{"formula": "4H-silicon carbide", "sg": "P6₃mc, hexagonal", "case": "vanadium on the Si site adjacent to a vacancy on the Si sublattice, 4H polytype, charge -1, spin 1, on the hexagonal site of Si and the quasi-cubic site of Si, about Cs symmetry, nucleus: V with 4 C at 1.77 to 2.01 Å, part of the defect, 3.1 Å from the atom with the most spin", "xc": "r²SCAN on HSE06 geometries", "remark": "not checked against measurements", "quadrupole coupling eQVzz/h of ⁵¹V [MHz]": 6.82}
{"formula": "amorphous In-Zn-O with In:Zn = 1:1", "case": "Zn atom (bonded to 4 O at 1.92 to 2.01 Å), non-defective cell, melt-quench realization 6", "xc": "DFT-r2SCAN", "remark": "such values missed their lab check; a learned potential made the glass", "quadrupole coupling C_Q of ⁶⁷Zn [MHz]": 20.3, "field-gradient asymmetry η": 0.83}
{"formula": "HfO₂ (amorphous, 6.7 surface F per nm²)", "case": "C atom (bonded to 3 H and N; one of 6 alike) of intact adsorbed HfCp(NMe2)3, adsorption density 0.84 nm⁻²", "xc": "PBEsol ΔSCF on r²SCAN+rVV10 geometries", "remark": "its lab check passed, but had no case like this; one small patch, and a learned potential made the glass; the surface is metastable, as it has a lower form", "core-level C 1s binding energy (from the vacuum level of the adsorbate-free surface, calibrated to one measured line) [eV]": 291.02}
{"formula": "reconstructed rutile TiO₂(110) after fluorination, with terminal and bridging F and 2.6 O nm⁻² each replaced by 2 F", "case": "surface area of 1.15 nm² per cell", "xc": "r²SCAN+rVV10", "remark": "a rebuilt layer, which a real surface needn't reach; sensitive to the slab's thickness", "number of broken back bonds in the cell": 13}
{"formula": "C (carbon)", "sg": "Fd3̄m, cubic", "case": "Be substitutional adjacent to a Si substitutional, charge 0, atom: C with 3 C at 1.52 to 1.54 Å and 1 Si at 1.80 Å, 1.8 Å from the defect", "xc": "PBEsol ΔSCF on r²SCAN geometries", "remark": "such values missed their lab check; one k-point can split like atoms by about 0.3 eV", "core-level C 1s binding-energy shift (relative to the perfect crystal) [eV]": -1.32}
{"formula": "atomic N on Ru (0001) pre-dosed with MeCp at 1.9 nm⁻²", "case": "in-plane cell area 1.59 nm²", "xc": "rev-vdW-DF2", "shortest bond from adsorbate N to surface Ru [Å]": 1.91}
{"formula": "beta-gallium oxide", "case": "Cd on the Ga site, charge 0, spin 1/2, on the Ga site with 6 O at a mean 2.00 Å, about C1 symmetry, nucleus: Cd with 6 O at 2.11 to 2.26 Å, part of the defect, 2.17 Å from the atom with the most spin", "xc": "DD-PBE0 on HSE06 geometries", "net spin on the atom (in its Voronoi cell) [electrons]": 0.101}
{"formula": "outward diffusion of F at the Si-terminated C49-TiSi2(021) surface", "case": "axes a < c < b, 1.2 F atoms/nm², from its most stable site 2.37 to 4.73 Å deep to that up to 2.37 Å deep", "xc": "r²SCAN+rVV10 on rescaled rev-vdW-DF2 geometries", "remark": "not checked against measurements; the real surface would probably be partly covered by its own adatoms; metastable, as a structure with a displaced host atom lies lower; a lower route may have been missed", "overall barrier (without zero-point energy) [eV]": 0.01}
{"formula": "amorphous SiO2 with 4.1 F per nm²", "case": "etch step (*O)2SiF2 + CH3F(g) → (*O)SiF3 + *OCH3 (CH3F breaking the Si-O back bond; once the site has reacted with 1 HF), at the Si that starts bonded to F at 1.56, F at 1.57, O at 1.60 and O at 1.60 Å, whose 1.60 Å bond breaks, 1.45 nm² cell", "xc": "HSE06-D3(BJ)//r²SCAN+rVV10 with a CCSD(T) cluster correction", "remark": "not checked against measurements; one patch of a glass that a learned potential made; one site of one small amorphous model; the surface is metastable, as it has a lower form", "adsorption energy before reaction (negative if bound) [eV]": -0.28, "reaction energy (from the separated reactants to the product) [eV]": -0.43}
{"formula": "reaction Al(CH3CH(CH2)CH3)2Cl* → Al(CH3CH(CH2)CH3)2* + Cl* on Al/Cu-terminated θ-CuAl2(101)", "xc": "harmonic transition-state theory on RPBE//rev-vdW-DF2", "log10 of the forward rate constant in s⁻¹ (200 °C)": 12.7, "log10 of the forward rate constant in s⁻¹ (300 °C)": 12.7, "log10 of the forward rate constant in s⁻¹ (400 °C)": 12.7, "log10 of the backward rate constant in s⁻¹ (300 °C, per site at unit coverages)": 12.4, "log10 of the reaction probability per collision from the gas (300 °C)": -4.0}
{"formula": "interstitial hydrogen close to the interface between pseudomorphic Al₀.₅Ga₀.₅N and GaN(0001)", "case": "0.1 Å into the Al0.5Ga0.5N from interface 2, the N face, (000-1), of GaN against Al0.5Ga0.5N, bonded to 1 Ga + 1 N at charge +1, bonded to 2 Al + 1 Ga at charge -1", "xc": "DFT-r2SCAN", "remark": "one site in one model; a metastable level in HSE06; the same calculation in HSE06 missed its lab check", "transition level above valence band of GaN (0/-1) [eV]": 1.27}
{"formula": "the gas-phase protolysis Al(NH2)2F + NH3 → Al(NH2)3 + HF", "xc": "ωB97X-D3(BJ)", "Al-N distance (new bond in the first product) [Å]": 1.77, "Al-N Mayer bond order (new bond in the first product)": 1.17, "Hirshfeld charge on the Al in the first product [e]": 0.60, "H-F distance (new bond in the second product) [Å]": 0.93, "H-F Mayer bond order (new bond in the second product)": 0.97}
{"formula": "vapor-phase conversion of Ru(C₆H₆) into RuH(C₆H₆)(CH₃) via CH₄ oxidative addition", "xc": "PW6B95-D3(BJ)//ωB97X-D3(BJ) (ωB97X-V for some structures)", "remark": "the same calculation in ωB97M-V missed its lab check on activation energies; spin-contaminated; a lower saddle may exist; a far lower saddle may exist", "transition-state enthalpy at 298 K (relative to the separated reactants, singlet path, step 1 of 2) [kJ/mol]": 9.6}
{"formula": "reaction Rh(CH2CHCHCH2)(Cp)* → Rh(CH2CHCCH2)(Cp)* + H* on Rh(111) precovered with 12.7 H per nm²", "case": "in-plane cell area 1.57 nm²", "xc": "rev-vdW-DF2", "remark": "the barrier may be too high, as the path starts above the reactants' lowest state", "C-H distance in the transition state (breaking bond) [Å]": 1.53, "magnitude of the transition state's imaginary frequency (rigid slab) [cm-1]": 903, "net Bader charge on the adsorbate in the transition state [e]": 0.07, "zero-point correction to the forward barrier [eV]": -0.19}
{"formula": "CF2 adsorbed on bare Ge(111), with adatoms and rest atoms (2×2)", "case": "coverage 0.60 per nm², reacted: its C on 2 Ge, inserted into a surface bond, and in the surface 1 Ge-Ge bond opened", "xc": "RPBE-D3//r²SCAN+rVV10", "remark": "the same calculation in r2SCAN+rVV10 missed its lab check; other products may be lower", "reactive adsorption energy from the gas (negative if exothermic) [eV]": -1.84}
{"formula": "ZrSiO₄ (zirconium silicate)", "sg": "I4₁/amd, tetragonal", "case": "N on the O site adjacent to P on the Si site, charge -1, spin 1/2, about C1 symmetry, nucleus: N with 1 P at 1.56 Å and 2 Zr at 2.11 to 2.21 Å, part of the defect, 4.37 Å from the atom with the most spin", "xc": "r²SCAN on HSE06 geometries", "remark": "this charge is never the stable one", "quadrupole coupling eQVzz/h of ¹⁴N [MHz]": 1.42, "net spin on the atom (in its Voronoi cell) [electrons]": 0.000}
{"formula": "unsupported 3-cation-layer Hf₀.₅Zr₀.₅O₂ (101) slab cleaved from the tetragonal P42/nmc phase", "case": "indexed with a = 3.6 Å, b = 3.6 Å, c = 5.2 Å, Hf and Zr on alternating planes, each surface with 4 × (2 F in place of one O) per 45 Å²", "xc": "r²SCAN+rVV10", "remark": "not checked against measurements; it may have no barrier to the lower form; only metastable", "mean bond length in cation layer 1 (counted from the face with the higher vacuum level) [Å]": 2.084, "mean bond length in cation layer 2 (counted from the face with the higher vacuum level) [Å]": 2.174, "mean bond length in cation layer 3 (counted from the face with the higher vacuum level) [Å]": 2.078}
{"formula": "amorphous Ga-Zn-O with Ga:Zn = 1:1", "case": "Zn atom (bonded to 4 O; 2.61 Å from the defect) at interstitial H (charge +1; as a hydroxyl; nearest metals Ga at 2.4 Å, Zn at 2.6 Å, Zn at 2.6 Å, Ga at 2.6 Å and Zn at 2.7 Å)", "xc": "HSE06 on r²SCAN geometries", "remark": "such values missed their lab check; a learned potential made the glass; the sign means little, as η is near 1", "quadrupole coupling C_Q of ⁶⁷Zn [MHz]": -19.2}
{"formula": "F- and NH-bearing amorphous Si₃N₄, restructured, with 1.7 N/nm² swapped for 3 F apiece", "case": "surface area of 1.16 nm² per cell", "xc": "HSE06//r²SCAN+rVV10", "remark": "a rebuilt layer, which a real surface needn't reach; one patch of a glass that a learned potential made", "shift of the vacuum level from the unmodified surface (against the potential deep in the slab) [eV]": 0.60}
{"formula": "periclase (magnesium oxide)", "case": "C on the O site, total spin moment of 2 μB in the +2 charge state and 3 μB in the +1 charge state", "xc": "DFT-r2SCAN", "remark": "one charge is never the lowest (negative U); the carrier changes its orbital on the way; one vibration describes it poorly; from an extrapolated curve; such barriers missed their lab check, and real ones can be far lower", "classical capture barrier from the configuration-coordinate curves (electron capture at charge +2) [eV]": 0.02, "classical capture barrier from the configuration-coordinate curves (hole capture at charge +1) [eV]": 0.95}
{"formula": "SiMe3(NHSiMe3) adsorbed on bare GaN(10-10)", "case": "coverage 0.55 per nm², reacted: split into Si2C5H16N (on Ga and N) and CH3 (on Ga), 1 Si-C bond opened", "xc": "HSE06-D3//r²SCAN+rVV10", "remark": "not checked against measurements; other products may be lower", "reactive adsorption energy from the gas (negative if exothermic) [eV]": -3.85}
{"formula": "Zn(C₂H₅)(acac)(ads) → Zn(acac)(ads) + C₂H₅(ads) over Co(0001)", "case": "acac: acetylacetonate", "xc": "rev-vdW-DF2", "remark": "this method missed its lab check; a bond is so stretched that an adsorbate may be little more than its pieces", "activation barrier from the adsorbed reactant [eV]": 0.32}
{"formula": "gaseous Mo(SiCl3)Br3", "xc": "PW6B95-D3(BJ)//ωB97X-D3(BJ)", "remark": "the singlet is spin-contaminated, so the true gap may be twice this", "energy of the singlet relative to the triplet [kJ/mol]": 31.7}
{"formula": "atomic H adsorbed on Al/Ni-terminated NiAl(110) precovered with 3.0 Me-amd per nm²", "case": "1.64 nm² cell, Me-amd: N,N'-dimethylacetamidinate", "xc": "r²SCAN+rVV10//rev-vdW-DF2", "remark": "the same calculation in rev-vdW-DF2 missed its lab check on clean surfaces", "formation energy (against H2(g)) [eV]": -0.59}
{"formula": "vapor-phase conversion of WOF₄ and BCl₃ into WOClF₃ and BCl₂F by exchange of ligands", "xc": "ωB97X-D3(BJ)", "W-F distance (reacting bond in the first reactant) [Å]": 1.85, "W-F Mayer bond order (reacting bond in the first reactant)": 1.02, "Hirshfeld charge on the W in the first reactant [e]": 1.01, "B-Cl distance (reacting bond in the second reactant) [Å]": 1.74, "B-Cl Mayer bond order (reacting bond in the second reactant)": 1.33, "Hirshfeld charge on the B in the second reactant [e]": 0.16}
{"formula": "clean AlAs(110)", "case": "reaction Ga(C2H5)3(g) → Ga(C2H5)2* + C2H5* (dissociative adsorption; Ga(C2H5)2 goes to the As atom and C2H5 to the Al atom) at two bonded surface atoms (bare Al and bare As), 1.36 nm² cell", "xc": "HSE06-D3(BJ)//r²SCAN+rVV10", "remark": "not checked against measurements", "adsorption energy before reaction (negative if bound) [eV]": -1.82, "reaction energy (from the separated reactants to the product) [eV]": -2.20}
{"formula": "Al₂O₃ (amorphous, 7.2 surface F per nm²)", "case": "surface Al atom (bonded to 2 F and O, and to Cl of the adsorbate; 0.2 Å above the adsorbate-free surface's top heavy atom) beside reacted SiHCl3 (split into Cl2HSi (on O) and Cl (on Al)), adsorption density 0.90 nm⁻²", "xc": "r²SCAN ΔSCF on r²SCAN+rVV10 geometries", "remark": "its lab check passed, but had no case like this; one small patch, and a learned potential made the glass; the surface is metastable, as it has a lower form; its calibration, in a metal, may not carry over; other products may be lower", "core-level Al 2p3/2 binding energy (from the vacuum level of the adsorbate-free surface, calibrated to one measured line) [eV]": 80.84}
{"formula": "PtAl₂ (platinum dialuminide)", "sg": "Fm3̄m, cubic", "case": "S in an interstitial position, most stable site, S replaces Pt and kicks it off its lattice site, S bonded to 8 Al, displaced Pt off-lattice", "xc": "DFT-r2SCAN", "vibrational energy ħω of S in the fixed host (lowest of three modes) [meV]": 22, "vibrational energy ħω of S in the fixed host (middle of three modes) [meV]": 22, "vibrational energy ħω of S in the fixed host (highest of three modes) [meV]": 26}
{"formula": "HfS2 (P-3m1) with N on 5.56% of the S sites (1.7×10²¹ cm⁻³)", "case": "bulk layered crystal, periodic array of neutral dopants, at the undoped r2SCAN+rVV10 lattice, no spin-orbit coupling", "xc": "r²SCAN on r²SCAN+rVV10 geometries", "remark": "not checked against measurements", "Fermi level below the valence band edge [eV]": 0.226, "Fermi level below the conduction band edge [eV]": 1.878}
{"formula": "VN (vanadium nitride)", "sg": "P6̄m2, hexagonal", "case": "Mn diffusion via vacancies, replacing vanadium, with a vanadium-site vacancy as its partner", "xc": "RPBE on r²SCAN geometries", "magnetic moment of Mn (at the transition state) [μB]": 1.80}
{"formula": "amorphous InGaZnO4 (cooled at 3 K/ps)", "case": "Zn atom (bonded to 4 O; 3.30 Å from the defect) at an O vacancy (charge +2; the missing O was bonded to 2 In and 2 Zn; nearest metals Zn at 2.1 Å, In at 2.2 Å, In at 2.3 Å, Zn at 2.5 Å and Ga at 2.7 Å)", "xc": "DFT-r2SCAN", "remark": "such values missed their lab check; a learned potential made the glass; includes a lasting rearrangement of the glass", "quadrupole coupling C_Q of ⁶⁷Zn [MHz]": 20.6, "field-gradient asymmetry η": 0.81}
{"formula": "gas-phase reaction MoCp2 + C6H5OH → MoH(OC6H5)Cp2", "case": "second reactant: a molecular model of a phenolic hydroxyl; surface modeled: an oxidised carbon mask, or a resist", "xc": "ωB97X-D3(BJ)", "reaction entropy at 298 K and 1 bar [J/(mol K)]": -200.3, "zero-point contribution to the reaction enthalpy [kJ/mol]": 6.4}